* Σ83 (735)[11-2] symmetric tilt grain boundary in rock-salt TiN: r2SCAN shortest nitrogen-nitrogen distance 2.37 Å, closest N-Ti approach 1.94 Å, shortest titanium-titanium distance 2.63 Å
* Σ21 (4-21)[11-2] symmetric tilt grain boundary in rock-salt ZrN: r2SCAN shortest distance between two nitrogen atoms 2.96 Å, minimum N–Zr interatomic distance 2.14 Å, shortest distance between two zirconium atoms 3.01 Å